DFT results

Calculations on thortveitite (Sc2Si2O7) (C2/m) (+1% biaxial strain in the (001) plane) with rigid-ion Morse (force field) yield a strain-induced change in total energy of 1.635 meV/atom and a mean in-plane normal stress in the tension-positive convention of 2.216 GPa.

With MACE-MPA-0 (machine-learned potential), we obtain for BaCdAsF (#129) (uniaxial strain ε = +1% along [001]) a strain-induced change in total energy of 0.256 meV/atom and a uniaxial stress (tension positive) of 0.338 GPa.

With PET-OMat-S+D3(BJ) (machine-learned potential), we obtain for Al2O3 (#33) (under biaxial strain of -1% in the (001) plane) a strain-induced change in total energy of 2.430 meV/atom and a mean in-plane normal stress in the tension-positive convention of -4.369 GPa.

With MACE-MPA-0+D3(BJ) (machine-learned potential), we obtain for Hf3Zr2S3Se7 (#156) (under biaxial strain of -1.5% in the (0001) plane) a strain-induced change in total energy of 4.713 meV/atom and a mean in-plane normal stress in the tension-positive convention of -2.216 GPa.

With PET-MAD-S 1.6 (machine-learned potential), we obtain for CuCo2GaO4 (#12) (under biaxial strain of +2.4% in the (100) plane, other dimensions fixed) a strain-induced change in total energy of 13.72 meV/atom and a mean in-plane normal stress in the tension-positive convention of 8.517 GPa.

Calculations on MgAl2O4 (#74) (under biaxial strain of +1.2% in the (010) plane) with PET-OMat-S (machine-learned potential) yield a strain-induced change in total energy of 3.788 meV/atom and a mean in-plane normal stress in the tension-positive convention of 5.101 GPa.

With PET-OMat-S (machine-learned potential), we obtain for a 2D sheet of CdTiCl6 (strained +2.4% along both in-plane axes) a strain-induced change in total energy of 3.839 meV/atom and a mean in-plane 2D stress (positive = tensile) of 0.541 N/m.

Calculations on Ge3Si5 (#8) (uniaxial strain ε = +1.5% along [100]) with PET-OMat-S (machine-learned potential) yield a strain-induced change in total energy of 2.271 meV/atom and a uniaxial stress (tension positive) of 2.217 GPa.

With DFT-PBE, we obtain for CdMgSSe (#156) (under biaxial strain of +1.5% in the (0001) plane) a strain-induced change in total energy of 2.767 meV/atom and a mean in-plane normal stress in the tension-positive convention of 1.207 GPa.

Calculations on Co2GeSi (#4) (under biaxial strain of -1% in the (001) plane) with DFT-PBEsol yield a strain-induced change in total energy of 2.761 meV/atom and a mean in-plane normal stress in the tension-positive convention of -3.749 GPa.

With PET-OMat-S (machine-learned potential), we obtain for WC-type MoN (P-6m2) (+3% biaxial strain in the (0001) plane, other dimensions held) a strain-induced change in total energy of 37.60 meV/atom and a mean in-plane normal stress in the tension-positive convention of 18.63 GPa.

With MACE-MPA-0 (machine-learned potential), we obtain for TaNb7C4N4 (#5) (under biaxial strain of +1.6% in the (001) plane) a strain-induced change in total energy of 6.211 meV/atom and a mean in-plane normal stress in the tension-positive convention of 5.295 GPa.

Calculations on CaBaHfZrO6 (Pm) (+3% uniaxial strain along [100]) with SevenNet-0+D3(BJ) (machine-learned potential) yield a strain-induced change in total energy of 6.156 meV/atom and a uniaxial stress (tension positive) of 4.471 GPa.

Calculations on Mg4Ag3Au (Im-3m) (-1.5% biaxial strain in the (001) plane) with MACE-MPA-0 (machine-learned potential) yield a strain-induced change in total energy of 1.193 meV/atom and a mean in-plane normal stress in the tension-positive convention of -0.681 GPa.

Calculations on Cd4SSeTe2 (P3m1) (+1.5% biaxial strain in the (0001) plane, other dimensions held) with DFT-PBE yield a strain-induced change in total energy of 3.600 meV/atom and a mean in-plane normal stress in the tension-positive convention of 1.306 GPa.

Calculations on a 2D sheet of SnGeSb4Te8 (+1% uniaxial strain along the shortest lattice vector) with PET-MAD-S 1.6 (machine-learned potential) yield a strain-induced change in total energy of 0.445 meV/atom and an in-plane uniaxial stress (+ tensile, − compressive) of 0.621 N/m.

With DFT-PBE, we obtain for MgZnO2 (#160) (under biaxial strain of +2% in the (10-10) plane, other dimensions fixed) a strain-induced change in total energy of 7.933 meV/atom and a mean in-plane normal stress in the tension-positive convention of 5.225 GPa.

With DFT-PBEsol, we obtain for LaLuO3 (#156) (under biaxial strain of +1.6% in the (0001) plane) (remark: doubtful) a strain-induced change in total energy of 5.792 meV/atom.

With DFT-PBEsol, we obtain for ScInAlN3 (#156) (under biaxial strain of -0.5% in the (0001) plane) a strain-induced change in total energy of 0.927 meV/atom and a mean in-plane normal stress in the tension-positive convention of -2.520 GPa.

With PBE+D3(BJ), we obtain for In4Se3S (#156) (under biaxial strain of +2.4% in the (0001) plane) a strain-induced change in total energy of 7.150 meV/atom and a mean in-plane normal stress in the tension-positive convention of 1.571 GPa.

With DFT-PBEsol, we obtain for ZrTiO4 (#31) ([100], [010] shear strain component = +6.75%) a strain-induced change in total energy of 5.072 meV/atom and a shear stress of 1.288 GPa.

With PET-OMAD-S (machine-learned potential), we obtain for In3V3N8 (#6) (under biaxial strain of +3.6% in the (001) plane, other dimensions fixed) a strain-induced change in total energy of 32.12 meV/atom and a mean in-plane normal stress in the tension-positive convention of 9.219 GPa.

Calculations on GaAlAs2 (#8) (under biaxial strain of +2% in the (001) plane) with PET-OMat-S (machine-learned potential) yield a strain-induced change in total energy of 7.184 meV/atom and a mean in-plane normal stress in the tension-positive convention of 2.357 GPa.

Calculations on GeSi7C8 (R3m) (-3% uniaxial strain along [0001], other dimensions held) with PET-OMat-S+D3(BJ) (machine-learned potential) yield a strain-induced change in total energy of 16.62 meV/atom and a uniaxial stress (tension positive) of -17.07 GPa.